Within DFT-PBEsol, K2OsO2Cl4 [I4/mmm] (remark: doubtful: the cells may differ in a second way, such as a distortion that only some of them made, so their differences needn't come from the stated change) is found to have a theoretical band gap of 1.6 eV.